Al4Ni13Sb2Si2O28 (space group C2/m) was studied in r2SCAN+U, where its 3d orbital population per Ni atom (occupied states) equals 8.2, its band center ε_3d − E_VBM of occupied Ni states equals -2.91 eV, its 3p orbital population per Al atom (occupied states) equals 0.7, its band center ε_3p − E_VBM of occupied Al states equals -4.69 eV, its 5s orbital population per Sb atom (occupied states) equals 0.7 and its band center ε_5s − E_VBM of occupied Sb states equals -8.52 eV.

Within r2SCAN, Ti2Nb6Pt (space group C2/m) is found to have a 3d orbital population per Ti atom (occupied states) of 2.8, an occupied Ti 3d band centre relative to EF of -1.36 eV, a 4d orbital population per Nb atom (occupied states) of 4.3, an occupied Nb 4d band centre relative to EF of -1.77 eV, a 5d orbital population per Pt atom (occupied states) of 8.7 and an occupied Pt 5d band centre relative to EF of -4.30 eV.